ordered Mo0.25W0.75 (Cmcm), using the MoCr3 cell parameters by LDA => theoretical band gap 0.00 eV